DFT results

unsupported 5-cation-layer ZrO₂ (1̄11) slab cleaved from the monoclinic P21/c phase, 4 H₂O adsorbed on each surface per 44 Å² cell; PBEsol on r2SCAN+rVV10 geometries (remark: the same calculation in r2SCAN+rVV10 missed its lab check); specific surface energy (mean of both faces, relative to the crystal and free H2O at 0 K): -0.5 J m-2; mean H₂O uptake energy per molecule, relative to the adsorbate-free film (negative if downhill): -1.093 eV
a free-standing (110) film of 6 cation layers cut from anatase (I41/amd) TiO2, bare; r2SCAN on r2SCAN+rVV10 geometries (remark: not checked against measurements); specific surface energy (mean of both faces): 1.3 J m-2; magnitude of the vacuum-level step across the film: 0.00 eV
freestanding MgO thin film with (110) surfaces and 10 cation layers derived from the Fm-3m rocksalt structure, unpassivated; r2SCAN on r2SCAN+rVV10 geometries (remark: not checked against measurements); specific surface energy (mean of both faces): 2.5 J m-2; energy relative to the bulk rock salt (Fm-3m) phase: 389.7 meV per cation; magnitude of the vacuum-level step across the film: 0.00 eV
polar o-phase (Pca21) HfO₂ (111) film with 4 layers of metal ions and vacuum on both sides, polarization along c, 1 OH⁻ adsorbed on the positive surface and 1 H⁺ on the negative surface per 45 Å² cell; one-shot HSE06 on r2SCAN+rVV10 orbitals and geometries (remark: not checked against measurements); specific surface energy (mean of both faces, relative to the crystal and free H2O at 0 K): 1.0 J m-2; relative energy (references: bulk monoclinic P21/c and free H₂O, 0 K): 413.0 meV per cation; bulk energy of the parent phase with respect to monoclinic P21/c bulk: 71.9 meV per cation; reaction energy relative to the bare film per pair of charges added to the surfaces, with uptake of H₂O (negative if favorable): -1.970 eV
(101̄0) hexagonal Al₅W surface (P6₃22), outer planes as cut: Al3W/Al4/Al3W/Al2 at depths of 0.0/1.4/2.9/4.2 Å; optB88-vdW//rev-vdW-DF2 (remark: not checked against measurements); specific surface energy: 2.0 J m-2
cubic copper (Cu) (Fm3̄m), (775)-oriented surface, vicinal to (111), no surface reconstruction; LDA on rescaled PBEsol geometries (remark: not checked against measurements); specific surface energy: 1.9 J m-2 [observed: Cu (Fm-3m): mean surface energy 1.7 J/m² (solid-vapor)]
free-standing (10-10) film of 3 cation layers cut from hexagonal (P-3m1) La2O3, hkl relative to a 3.9 Å × 3.9 Å × 6.1 Å cell, unpassivated; HSE06 on r2SCAN+rVV10 geometries (remark: not checked against measurements); specific surface energy (mean of both faces): 1.3 J m-2; energy relative to the bulk hexagonal (P-3m1) phase: 669.7 meV per cation; magnitude of the vacuum-level step across the film: 0.01 eV
MoSi2, (4 3 -3) surface, C11b structure, unreconstructed, vicinal to (110); LDA on rescaled PBEsol geometries (remark: not checked against measurements); specific surface energy: 2.7 J m-2
tungsten disilicide (WSi₂), (1 1 1̄)-oriented surface, C11b structure, unreconstructed, vicinal to (110), lowest-energy edge termination in PBEsol at midway chemical potentials, whose least coordinated atom is Si with 5 neighbours, with 1 more Si atom per period than the crystal and its terraces would have; LDA on rescaled PBEsol geometries (remark: not checked against measurements); specific surface energy (chemical potentials midway between the pure elements' limits): 2.5 J m-2
VAl3 (I4/mmm), (001) surface, outer planes as cut: Al2/AlV/Al2/AlV at depths of 0.0/2.1/4.1/6.2 Å, axes: 3.8 × 3.8 × 8.3 Å; optB88-vdW//rev-vdW-DF2 (remark: not checked against measurements); specific surface energy (at mid-range chemical potentials): 1.8 J m-2
unsupported 5-cation-layer Hf₀.₅Zr₀.₅O₂ (1̄11) slab cleaved from the monoclinic P21/c phase, layer-by-layer Hf/Zr alternation, 4 O-to-NH substitution(s) per surface in a 44 Å² cell; one-shot HSE06 on r2SCAN+rVV10 orbitals and geometries (remark: not checked against measurements); specific surface energy (mean of both faces, relative to the crystal and free NH3 and H2O at 0 K): 2.7 J m-2; E_rel w.r.t. bulk monoclinic P21/c, NH₃(g) and H₂O(g) at 0 K: 727.6 meV per cation; ΔE per O → NH substitution vs. the bare slab (NH₃ in, H₂O out, negative if favorable): 1.076 eV
a free-standing (100) film of 12 cation layers cut from rock salt (Fm-3m) GaN, bare; r2SCAN on r2SCAN+rVV10 geometries (remark: not checked against measurements); specific surface energy (mean of both faces): 1.1 J m-2; relative energy (bulk P63mc wurtzite taken as zero): 1030.6 meV per cation; energy of the crystal that it was cut from relative to the bulk wurtzite (P63mc) phase: 929.5 meV per cation; magnitude of the vacuum-level step across the film: 0.00 eV